First-principles data

- H|Ge1Si1|Cl at +2.5% strain with 5×10¹² electrons per cm²: VASP (PBE, rigid bands) Stark-induced change in the band gap 2 meV
- H/Ge2Si1/H stack (strain +1%, 6e12 electrons/cm²): our DFT code (LDA, rigid bands) Stark-induced change in the band gap 14 meV, capacitance-equivalent thickness (CET) 2.18 nm
- H|Si4|CH3 at +1% strain with 24.5×10¹² holes per cm²: Quantum ESPRESSO (PBE, charged gate) Stark-induced change in the band gap -46 meV
- CN|Ge2|H with 15×10¹² electrons per cm²: our DFT code (LDA, rigid bands) Stark-induced change in the band gap 12 meV
- H|Si1Ge2Si1|NC at −2% strain with 10.5×10¹² electrons per cm²: DFT-r2SCAN Stark-induced change in the band gap -50 meV, gate electrode voltage 2.09 V, capacitance-equivalent thickness (CET) 1.70 nm
- F–Ge1Si1–CN (ε = +2%, p2D = 2×10¹³ cm⁻²): Quantum ESPRESSO (PBE, charged gate) Stark-induced change in the band gap 28 meV, capacitance-equivalent thickness (CET) 1.76 nm
- p-type H–Ge1Si2Ge1–CH3 compressed by 2% at an areal carrier density of 5×10¹² cm⁻²: VASP (PBE, rigid bands) Stark-induced change in the band gap -81 meV, capacitance-equivalent thickness (CET) 1.87 nm
- H|Si2Ge1|H at +2% strain with 12×10¹² holes per cm²: DFT-r2SCAN Stark-induced change in the band gap -95 meV, capacitance-equivalent thickness (CET) 1.87 nm